Computed values

AlN(10-10) surface with every topmost Al capped by one OH and every topmost N by one H, surface O atom (bonded to Al, and to Al of the adsorbate; 0.1 Å below the adsorbate-free surface's top heavy atom) beside intact adsorbed AlCl3, surface concentration Γ = 1.08 nm⁻² by HSE06 ΔSCF on r²SCAN+rVV10 geometries (remark: its lab check passed, but had no case like this; the surface is metastable, as it has a lower form; a bond of the surface opens) -> O 1s binding energy (referenced to the vacuum level of the adsorbate-free surface, calibrated to one measured line) 534.62 eV
clean Ru(10-10) surface after uptake of 4.4 N atoms/nm², reaction 1/2 N2(g) → N(surface), lateral cell area of 0.92 nm² by rev-vdW-DF2//r²SCAN+rVV10 (remark: r2SCAN+rVV10 missed its lab check; r2SCAN+rVV10's magnetism here may be an artefact) -> coverage-averaged reaction energy, 0 → this coverage -0.79 eV, interval-averaged reaction energy (coverage from 2.2/nm² to the current coverage) -0.82 eV
reaction 1/2 [NiCl2]2(g) + 1/3 B2H6(g) → Ni(s) + 2/3 BCl3(g) + H2(g) by r²SCAN+rVV10//rev-vdW-DF2 (remark: this method missed its lab check, putting depositions too far uphill) -> ZPE-uncorrected reaction energy (electronic energies only) -1.41 eV, Gibbs free energy change at 200 °C for gaseous reactants and products each at 1 bar -1.79 eV, Gibbs free energy change at 300 °C for gaseous reactants and products each at 1 bar -1.85 eV, Gibbs free energy change at 400 °C for gaseous reactants and products each at 1 bar -1.90 eV
the reaction Ru(chd)(CO)3(g) + AlH(CH3)2(g) → RuAl(s) + 1/2 chd(g) + 1/2 C6H6(g) + 3 CO(g) + 2 CH4(g), chd: 1,3-cyclohexadiene by ωB97M(2) with measured sublimation enthalpies and rev-vdW-DF2's formation energy of the solid (remark: the same calculation in ωB97M-V missed its lab check) -> ΔH_rxn(298 K) -0.68 eV
Ga1 In1 O4 Zn1 (space group P2/m), gold at the gallium position (Au(Ga)), Ga and Zn ordered in rows, charge -1, spin 1/2, about Cs symmetry, nucleus: O with 1 Ga at 1.82 Å, 2 Zn at 1.92 to 2.12 Å and 1 Au at 2.26 Å, 2.26 Å from the atom with the most spin, mean of 2 alike by hybrid DFT (HSE06) -> principal component of A(¹⁷O) with the smallest absolute value -34.0 MHz, ¹⁷O principal hyperfine coupling constant (middle by magnitude) -34.3 MHz, principal component of A(¹⁷O) with the largest absolute value -83.0 MHz, A_iso^core(¹⁷O) 13.2 MHz
an NbOI2-type monolayer of HfOF2, in a form with no polar shift, on the polar form's lattice by DFT (r2SCAN) (remark: not checked against measurements; it has no polar well) -> ΔE relative to the polar phase 0.0 meV per 8-atom cell
antipolar o-HfO2 (100) film (Pbca, freestanding, 5 cation layers thick), Miller indices referred to a 10.0 × 5.2 × 5.0 Å cell, clean surface by LDA on r²SCAN+rVV10 geometries (remark: not checked against measurements; it may have no barrier to the lower form; only metastable) -> γ_surf (mean of both faces) 2.3 J m⁻², E_rel (reference: bulk monoclinic P21/c) 789.0 meV per cation, magnitude of the vacuum potential step across the slab 0.20 eV
a single Ta adatom on Pd(100) by r²SCAN+rVV10 (remark: this method missed its lab check on metal adatoms; the adatom is metastable, as it's lower once it enters or rearranges the surface; the slab's magnetism may be an artefact) -> ΔE_ads from the free atom (negative = exothermic) -8.603 eV
Ti replacing Hf in the TiN(001)/m-HfO2(010)/TiN(001) stack with 7.5 additional O per square nanometre, in the m-HfO2 dielectric, 10.7 Å from the terminating plane of the electrode at interface 2, first shell of 7 O, density per area 9.4×10¹³ cm⁻² by hybrid DFT (HSE06) (remark: one site in one model; a hybrid's energy for a metal is a doubtful reference; not checked against measurements) -> E_f at the electrode's Fermi level vs. hcp Ti and hcp Hf 1.75 eV
CuAu-I ordered InGaAs2 (space group P-4m2), Sn on In's site next to a vacancy of Ga, In and Ga in alternate (001) planes (the real alloy is mostly random), charge -2, atom: Sn with 4 As at 2.59 to 2.65 Å, part of the defect by HSE06 ΔSCF on r²SCAN geometries (remark: such values missed their lab check, which had only other elements; one k-point can split like atoms by about 0.3 eV) -> Sn 3d core-level binding energy shift relative to substitutional Sn on the In site in charge state +1 -0.77 eV
Ge(100)-(2×1), with one OH and one H on each dimer, and every OH on the same side of the row, those unreacted Ge-H bonds that were held in place (3 per cell) around the step O-H* + Hf(NMe2)4 → O-Hf(NMe2)3* + HNMe2, 1.3 nm² cell by finite-field PBEsol (remark: not checked against measurements; another conformer than in r2SCAN+rVV10; the product may have lower forms; each bond is taken as a local mode) -> sum of the infrared intensities of their stretching vibrations after the step, for light polarized along the surface normal 48 km/mol
cluster of 4 Ir atoms on Si(111) with each top Si atom bonded to one CH3, lowest-energy structure found, unreacted with the surface by HSE06+D3(BJ)//r²SCAN+rVV10 (remark: the same calculation in r2SCAN+rVV10 missed its lab check; may include a change of the surface itself; an atom lies within the surface; includes the cost of raising sunken adatoms to the surface; rests on an intact structure that is metastable against reacting with the surface) -> energy gain per atom on clustering of isolated adatoms (positive if clustering is favourable) -2.20 eV
Mg3CdTe4 (space group P-43m), Ta on Mg's site, an ordered alloy by DD-RSH-CAM -> highest stable charge q 3 e, lowest value of q among the stable charge states -1 e
O vacancy near the interface of SiO2 on Si0.75Ge0.25(110) at the in-plane lattice constant of Si, 3.4 Å deep in the a-SiO2 layer measured from interface 2, bonded to 2 Si by HISS (remark: one site in one model; one charge is only metastable; the carrier is trapped on other atoms nearby; its rebonding leaves an atom further out short of a bond; the same calculation in HSE06 missed its lab check) -> Et − Ev (+1/0), Si0.75Ge0.25 -0.78 eV
one Se atom on free-standing graphene with a trivacancy by RPBE-D3(0) on r²SCAN+rVV10 geometries (remark: r2SCAN+rVV10 missed the one such barrier measured; bonds of the sheet break open; partly strain, at r2SCAN+rVV10's lattice constant) -> relative energy ΔE at the permeation TS (vs. free atom) -3.08 eV
aqueous conversion of [Ru(NH3)6(H2O)]⁴⁺ (capped trigonal prismatic, singlet) to [Ru(NH3)6(H2O)]⁴⁺ (capped octahedral, singlet) by ωB97M-V/SMD//B3LYP-D4 with 12 explicit outer waters and a learned potential's vibrations (remark: not checked against measurements; unsure by about 10 kJ/mol) -> change in standard Gibbs free energy at 25 °C 9.0 kJ/mol
3.0×10²¹ cm⁻³ Tl-doped SiC (polytype 4H, P63mc, C-site dopant fraction 6.25%), charge-neutral periodic doping, hexagonal site bonded to 4 silicon atoms, cell fixed to the undoped r2SCAN lattice, dopant site symmetry 3m, no spin-orbit interaction by HSE06 on r²SCAN geometries (remark: not checked against measurements; the structure may be peculiar to so small a cell; another form is close in energy, and other methods may prefer it; the conduction band edge is ill-defined) -> change in energy on doping of the fourth-lowest level of the split conduction band edge 0.416 eV, spectral weight, fourth-lowest split CBM level 25 %
Ga1 P1, vacancy–magnesium complex (V(P)–Mg(Ga)), charge +1, spin 1/2, about C3v symmetry, nucleus: Ga with 4 P at 2.36 to 2.39 Å, 3.67 Å from the atom with the most spin, mean of 3 alike by r²SCAN on HSE06 geometries (remark: this charge is never the stable one) -> Voronoi atomic spin population ρ 0.006 electrons
B2 Ta1 (space group P6/mmm), vacancy-assisted silicon migration, replacing tantalum, with a tantalum-site vacancy as its partner by HSE06 on r²SCAN geometries (remark: not checked against measurements; an upper bound; a hybrid on so coarse a k-mesh is unreliable in a metal; activation energies built on it missed their lab check) -> Em in the (001) plane 4.67 eV
clean (100) surface of MgO, reaction AlMe3 → AlMe2* + Me* (dissociative adsorption), 1.41 nm² slab cell by ωB97M-V//r²SCAN+rVV10 (remark: r2SCAN+rVV10 missed its lab check on barriers) -> activation energy from the adsorbed state 2.09 eV, apparent barrier referenced to separated reactants 0.08 eV, Ea,rev 0.03 eV
gaseous [CuH]2, name: copper monohydride dimer by binary-encounter-Bethe (BEB) theory on G0W0 levels//ωB97X-D3(BJ) (remark: not checked against measurements) -> total electron impact ionisation cross-section at 10 eV 0.308 Å², total electron impact ionisation cross-section at 12 eV 0.937 Å², total electron impact ionisation cross-section at 15 eV 2.07 Å², total electron impact ionisation cross-section at 20 eV 3.70 Å², total electron impact ionisation cross-section at 30 eV 5.83 Å², total electron impact ionisation cross-section at 50 eV 7.87 Å²
Zn2SnO4 (space group P4122), interstitial Mo by DD-RSH-CAM (remark: a lower state may be missing; the guest may have taken a host atom's site; this method missed its lab check on levels) -> 0–0 transition energy for hole capture starting from charge state +3 2.65 eV, reorganization energy for hole capture by the q = +3 defect 1.14 eV, avg. phonon energy (h⁺ capture at q = +3) 70 meV, lower bound to the Huang-Rhys S factor for hole capture at a centre in charge state +3 16.3, classical barrier height Eb for nonradiative h⁺ capture at q = +3 0.50 eV, Eem (radiative h⁺ capture, initial charge +3) 1.51 eV
monoclinic Ga2O3, interstitial nitrogen atom (N(i)), neutral defect, S = 1/2, concentration 1 × 10²⁰ cm⁻³, directionally averaged by PBEsol (partly with r²SCAN force constants) + T-matrix and Boltzmann transport (remark: the same calculation in r2SCAN missed its lab check; leaves out scattering by the defect's spin or reorientation) -> 200 K lattice thermal conductivity 23.7 W/m·K, 400 K lattice thermal conductivity 11.2 W/m·K, 600 K lattice thermal conductivity 7.43 W/m·K
shorted metal-ferroelectric-metal structure of Pca2_1 Hf0.5Zr0.5O2(001) with W(110) as top and bottom electrodes, 8 cation planes thick, ordered alloy, bcc W strained to fit the film, abrupt single-domain model, polarization relative to cubic fluorite, Ti replacing the metal in the top electrode's first plane, P pointing toward the top interface by HSE06 band edges on the r²SCAN+rVV10 line-up (remark: this method missed its lab check; a band edge is near the Fermi level in r2SCAN+rVV10, so carriers may spill into the film; electrons in the film probably pin an interface's barrier) -> Φn (P pointing away from the interface) 1.78 eV, φBn at the interface where P points from the film into the electrode 0.69 eV, φBp at the interface where P points from the electrode into the film 3.96 eV, EF − EV at the interface that the polarisation points towards 5.05 eV